Q: What does RPBE//rev-vdW-DF2 give for the reaction IrCp(CO)2* + O* → Ir(cyclo[CCHCHCHCH])(CO)2* + OH* on Ir(211) precovered with 7.7 O per nm² (1.82 nm² cell) (remark: an adsorbed state may be short-lived)?
A: The activation barrier from the separately adsorbed reactants is 0.96 eV.

Q: What does r2SCAN+rVV10 give for the etch step *AlF2 + HF(g) → *AlF2-F + H (on 1 O), where F is shared with Al (HF splitting its H-F bond; once the site has reacted with 2 HF) on Al2O3(1-102) (α phase, clean surface) (simulation box with 1.22 nm² in-plane area) (remark: the saddle covers only a later part of the step)?
A: The Al-F distance at the transition state (a bond that the reaction forms) is 2.77 Å and the F-H distance at the transition state (a bond that the reaction breaks) is 1.69 Å.

Q: What does ωB97M(2) with measured sublimation enthalpies give for the reaction of WCl6 gas with 6 Zn(C2H5)2 gas to form solid tungsten, 6 Zn(C2H5)Cl(g), 6 C2H4(g) and 3 H2(g) (remark: the same calculation in ωB97M-V missed its lab check)?
A: The reaction enthalpy at 298 K is -1.08 eV.

Task: estimate the DD-PBE0 on HSE06 geometries result for N_i–Zr_Hf in monoclinic hafnium oxide (charge +2, spin 1/2, about C1 symmetry, nucleus: Hf with 7 O at 2.02 to 2.24 Å and 1 N at 2.59 Å, 2.59 Å from the atom with the most spin).
Answer: net spin on the atom (in its Voronoi cell) 0.001 electrons

Q: What does transition-state theory on r2SCAN+rVV10 with PBEsol's prefactor give for a single molybdenum adatom at an A-type step, with its square microfacet, on Zr(0001) (remark: this method missed its lab check on barriers; the slab's magnetism may be an artefact)?
A: The rate per path of hopping along the step's foot (25 °C) is 0.00018 s⁻¹, the rate per path of hopping along the step's foot (100 °C) is 0.34 s⁻¹, the rate per path of hopping along the step's foot (250 °C) is 1900 s⁻¹ and the rate per path of hopping along the step's foot (400 °C) is 220000 s⁻¹.

Q: What does LAK on r2SCAN geometries give for an O atom (bonded to 4 Zn; 3.79 Å from the defect) at interstitial H (charge -1; as a hydroxyl; nearest metals Zn at 2.5 Å, Zn at 2.6 Å, Zn at 2.6 Å, In at 2.7 Å and In at 2.7 Å) in non-crystalline In-Zn oxide of metal composition In:Zn = 1:2 (remark: such values missed their lab check; a learned potential made the glass; it may ionize in a larger cell; metals trap two of the electrons, and in HSE06 such forms are almost never as stable as charge +1; includes a lasting rearrangement of the glass; the sign means little, as η is near 1)?
A: The quadrupole coupling C_Q of ¹⁷O is 2.48 MHz.

Q: What does rev-vdW-DF2 give for Cl on N's site beside a vacancy of N in free-standing monolayer h-BN (remark: the conduction band edge is a weakly bound state; such values missed their lab check)?
A: The transition level below conduction band (+2/+1) is 6.44 eV, the transition level below conduction band (+1/0) is 3.72 eV and the transition level below conduction band (0/-1) is 1.56 eV.

Q: What does r2SCAN with a full core hole give for an O atom (of a hydroxyl; neighbours In at 2.08 Å (which has 5 O), In at 2.10 Å (5 O); H at 0.997 Å; 1.0 Å from the defect) at interstitial H (charge +1; as a hydroxyl; nearest metals Zn at 2.5 Å, In at 2.6 Å, In at 2.7 Å, In at 3.1 Å and Zn at 3.1 Å) in non-crystalline In-Zn oxide of metal composition In:Zn = 2:1 (remark: such values missed their lab check; a learned potential made the glass; includes a lasting rearrangement of the glass)?
A: The shift of the onset of the O K-edge absorption (relative to the same atom without the defect) is 1.16 eV and the shift of the centroid of the O K-edge absorption (relative to the same atom without the defect) is 0.91 eV.

Task: estimate the rev-vdW-DF2 result for the band of the symmetric Si-C stretch of CH3 bonded to Si (one mode per cell) at the reacting site after the step SiMe3(NMe2) → SiMe3* + NMe2* on bare GaAs(110) (1.4 nm² cell) (remark: the product may have lower forms).
Answer: harmonic wavenumber 608 cm-1

Q: What does r2SCAN+rVV10 give for a top Si atom (originally bonded to 3 N and 1 F) carrying 1 NH2 (the surface has 1 F fewer) on β-Si3N4(0001) with 6.0 F and 6.0 NH per nm² (1.50 nm² cell)?
A: The Bader charge of the Si atom is 3.23 e, the total Bader charge of the ligands is -0.79 e, the outward displacement of the Si atom is 0.06 Å, the length of the Si atom's shortest bond to the surface is 1.70 Å and the number of the Si atom's remaining bonds to the surface is 3.

Q: What does r2SCAN give for Nb_Si at the C core of the 30° Shockley partial dislocation in silicon carbide (SiC) (#216) (Burgers vector 1/6⟨112⟩, line along ⟨110⟩, glide plane (111), core structure: glide set, with its core atoms paired along the line, one defect per 12.3 Å of line)?
A: The distance from Nb to its nearest atom (in the bulk, charge +1) is 2.02 Å and the Löwdin charge of Nb (in the bulk, charge +1) is 1.21 e.

Q: What does RPBE//rev-vdW-DF2 give for the bond scission of adsorbed Ni(PF3)4 that gives Ni(PF3)3* and PF3* on the Al-terminated (10-11) surface of Ni2Al3 (remark: only an estimate, as no saddle converged)?
A: The energy of the transition state relative to the gas-phase reactant is 1.66 eV.